First-principles data

r2SCAN meta-GGA predicts that SrLaAl3O7 (Cmm2) has a heat of formation of -3.44 eV atom⁻¹. perturbation theory (r2SCAN) predicts that Mg2InSbN4 (Pc) (temperature: 900, bands: hse06, carriers: electrons, doping: 19) has an optical dielectric constant (AMSET input) of 5.4. r2SCAN meta-GGA predicts that the (110) surface of TlBa2TaO6 (Fm-3m) has an E_surf of 1.19 J/m2. r2SCAN meta-GGA predicts that Sr3Sc4O9 (R32) has a net spin moment of 0.00 μB/atom. HSE06 with spin-orbit coupling where it matters, averaged at 300 K, over all directions predicts that SrIn2O4 (Pnma) has a direction-averaged hole mass from HSE06 of 3.36 mₑ. G0W0@r2SCAN predicts that NbBe2 (P63/mmc) has a τe at 2 eV (G₀W₀) of 7.5 fs, an electron inelastic mean free path λ at 2 eV in the G0W0 approximation of 4.9 nm, an electron inelastic mean free path λ at 5 eV in the G0W0 approximation of 0.8 nm, a τh at 2 eV (G₀W₀) of 3.0 fs and a hole λ_inel (2 eV, G₀W₀) of 1.0 nm. r2SCAN+rVV10 predicts that ilmenite-type MgSnO3 has a crystallographic density Dx of 5.67 g/cm3, an energy relative to competing phases of 5 meV/atom and an E_coh per atom of 5.14 eV atom⁻¹. GGA-PBEsol gives the (1 0 5) face of LaNb2Ge2 (I4/mmm) an E_surf of 1.76 J/m2.